Simulation summary

Formula  Symmetry  Case  Theory  Remark  Theoretical band gap [eV]
tetragonal Ba₅In  P4/mmm, No. 123  +2.4% biaxial strain parallel to (100)  HSE12  -  0.00
monoclinic Cu₂HgSnSe₃Te  Cm, No. 8  -  HSE06  doubtful  0.32
trigonal In₃AlP₂As₂  P3m1, No. 156  -  RS-DDH+SOC  -  0.92
NbRuNiAl  P4mm  -  LDA  -  0.00